DFT results

Within harmonic transition-state theory on RPBE//rev-vdW-DF2, the reaction of adsorbed RuCl4 with adsorbed H to form adsorbed RuCl3 and adsorbed HCl on the Al-terminated (100) facet of RuAl (remark: a bond is so stretched that an adsorbate may be little more than its pieces; only an estimate, as no saddle converged) is found to have a log10(k<sub>rev</sub>/s⁻¹) at 300 °C, per site at unit coverages of 2.0. Within rev-vdW-DF2, CH3CCHCH adsorbed on Si-terminated PtSi(011) (axes b < a < c) is found to have a q<sub>Bader</sub>(ads) of -1.34 e, a work function change upon adsorption at one adsorbate per 1.58 nm² of -0.35 eV and a highest unscaled harmonic adsorbate frequency ω<sub>max</sub> of 3027 cm-1.